First-principles data

Formula  Case  Functional  Result
AlN  zirconium–magnesium complex (Zr_{Al}–Mg_{Al}), charge -1, spin 1/2, about Cs symmetry, nucleus: N with 3 Al at 1.84 to 1.88 Å and 1 Zr at 2.13 Å, 2.13 Å from the atom with the most spin, mean of 2 alike  HSE06 hybrid DFT  isotropic ¹⁴N hfcc -1.06 MHz; nitrogen-14 anisotropic hyperfine parameter (A∥ − a)/2 1.69 MHz; ¹⁴N quadrupole coupling constant e²qQ/h -0.73 MHz; η_EFG 0.63; N↑ − N↓ in the atom's Voronoi cell 0.047 electrons; p contribution to the site's PAW-sphere spin magnetisation 0.008 electrons
cubic BN  sulfur–carbon complex (S_{N}–C_{B}), charge +1, spin 1/2, about C3v symmetry, nucleus: N with 1 C at 1.46 Å and 3 B at 1.56 to 1.61 Å, 1.46 Å from the atom with the most spin, mean of 3 alike  PBEsol on HSE06 geometries  isotropic ¹⁴N hfcc 8.75 MHz; nitrogen-14 anisotropic hyperfine parameter (A∥ − a)/2 0.49 MHz; ¹⁴N quadrupole coupling constant e²qQ/h 2.51 MHz; N↑ − N↓ in the atom's Voronoi cell 0.011 electrons